Computed values

Formula & Symmetry & System & measured & Method & Remark & Result \\
\hline
TiSnSSe3 & Cm, #8 & -1% biaxial strain in the (100) plane & - & LDA & - & density of states within about 0.2 eV of the Fermi energy 0.299 states/eV per atom \\
CaNiSi2 & P6_3/mmc, #194 & - & - & PBEsol & - & density of states within about 0.2 eV of the Fermi energy 0.322 states/eV per atom; Hill shear modulus 56.29 GPa; Hill-averaged Young's modulus 139.6 GPa; energy relative to the Cmcm phase 19.48 meV atom⁻¹; Poisson's ratio (Hill) 0.240; polycrystalline P-wave velocity 6.560 km/s \\
MgCu2F6 & P-31m & - & - & vdW-DF-cx & - & density of states within about 0.2 eV of the Fermi energy 0.986 states/eV per atom; near-E_F spin polarization -100 %; largest on-site spin moment 0.736 μ_B \\
A15 Mo3Si & - & - & - & r2SCAN+SOC & - & density of states within about 0.2 eV of the Fermi energy 0.469 states/eV per atom \\
LaPd6Bi & P4/mmm, #123 & - & - & OFR2 & - & density of states within about 0.2 eV of the Fermi energy 0.296 states/eV per atom \\
Co2ZrSi2 & I4/mmm, #139 & - & - & LDA & - & density of states within about 0.2 eV of the Fermi energy 0.510 states/eV per atom \\
CrCo2Ir2ZnGa2 & P4mm, #99 & - & - & BEEF-vdW & - & density of states within about 0.2 eV of the Fermi energy 0.511 states/eV per atom; near-E_F spin polarization 43.63 %; largest on-site spin moment 2.102 μ_B \\
NpOSe & P4/nmm, #129 & - & - & TASK & doubtful & density of states within about 0.2 eV of the Fermi energy 0.902 states/eV per atom; near-E_F spin polarization 99.01 % \\
Ba2Pd6GaAs & R-3m, #166 & - & - & r2SCAN+rVV10 & doubtful: the average over energy may be far from the value at the Fermi level itself, and can even change the other way & density of states within about 0.2 eV of the Fermi energy 0.294 states/eV per atom \\
TiNb5Ir2 & P-4m2 & - & - & PBEsol & - & density of states within about 0.2 eV of the Fermi energy 0.659 states/eV per atom \\
ZrNbSi2Bi2 & P4mm, #99 & -1.2% uniaxial strain along [001] & - & HSE06 & doubtful & density of states within about 0.2 eV of the Fermi energy 0.242 states/eV per atom \\
PtFe5 & C2/m, #12 & spins ferromagnetic & - & HSE06 & - & density of states within about 0.2 eV of the Fermi energy 0.309 states/eV per atom; near-E_F spin polarization -23.08 %; largest on-site spin moment 3.211 μ_B \\
Ca3Cu2O5 & Immm, #71 & +1% biaxial strain in the (010) plane, other dimensions held & - & LDA & - & density of states within about 0.2 eV of the Fermi energy 0.237 states/eV per atom \\
NbIr3 & P63/mmc & - & - & rVV10 & - & density of states within about 0.2 eV of the Fermi energy 0.421 states/eV per atom \\
Sc4BiS3 & I4/mmm, #139 & +2% uniaxial strain along [110] & - & LDA & - & density of states within about 0.2 eV of the Fermi energy 0.515 states/eV per atom \\
MgPb3Se2Te2 & Cmm2 & on the lattice of MgHg3Se2Te2 & - & LDA & - & density of states within about 0.2 eV of the Fermi energy 0.251 states/eV per atom \\
MnAl & Pm-3m & +1.5% uniaxial strain along [111], other dimensions held & unstrained MnAl (τ, P4/mmm): ordered moment = 1.94 μB (for Mn) & LDA & - & density of states within about 0.2 eV of the Fermi energy 1.117 states/eV per atom; mean Fermi speed 2.623 10⁵ m/s; near-E_F spin polarization -82.32 %; largest on-site spin moment 1.740 μ_B; energy relative to the unstrained structure 2.682 meV atom⁻¹; uniaxial stress (tension positive) 4.766 GPa \\
URhAl & P-62m & - & ordered moment = 0.94 μB (ZrNiAl type, for U, polarized neutron diffraction) & LDA+SOC & - & density of states within about 0.2 eV of the Fermi energy 1.849 states/eV per atom; largest on-site spin moment 1.123 μ_B; max. abs. orbital moment on a single atom 1.410 μ_B \\
rock-salt InAs & - & at 1 GPa & InAs (F-43m) at ambient pressure: shear modulus = 30.5 GPa (isotropic average), Young's modulus = 74 GPa & r2SCAN & - & density of states within about 0.2 eV of the Fermi energy 0.534 states/eV per atom; mean Fermi speed 8.042 10⁵ m/s; Hill shear modulus 34.11 GPa; Hill-averaged Young's modulus 89.18 GPa; C11 158.5 GPa; C12 36.31 GPa \\
La4RhAg2In & R-3m, #166 & - & - & GAM & - & density of states within about 0.2 eV of the Fermi energy 0.864 states/eV per atom \\
BaLaPd2As2 & P-3m1, #164 & - & - & MS-PBEl & - & density of states within about 0.2 eV of the Fermi energy 0.254 states/eV per atom \\
Ta2SnSe4 & Imm2, #44 & +3.6% biaxial strain in the (100) plane & - & SOGGA & - & density of states within about 0.2 eV of the Fermi energy 0.383 states/eV per atom \\
Cu4FeAl5 & P4/mmm, #123 & - & - & PBEsol & - & density of states within about 0.2 eV of the Fermi energy 0.251 states/eV per atom \\
VAu2 & Immm, #71 & - & - & BEEF-vdW & not the ground state; doubtful: it relaxed to a cell whose proportions differ from the given one's by over 8% & density of states within about 0.2 eV of the Fermi energy 1.136 states/eV per atom; mean Fermi speed 2.201 10⁵ m/s; near-E_F spin polarization 69.12 %; largest on-site spin moment 1.927 μ_B \\